DFT results

ordered Ti₂CSe₀.₅S₀.₅ in P6̄m2 was studied in r²SCAN, where its real part of the dielectric function at 633 nm equals 0.86 and its imaginary part of the dielectric function at 633 nm equals 13.
Within r²SCAN, In₆Ir₄La in I4̄2m is found to have a volume-normalized absorption cross section of a small nanosphere in water (400–700 nm) of 17 μm²/μm³ and a volume-normalized absorption cross section of a small nanosphere in water (700–1350 nm) of 6.9 μm²/μm³.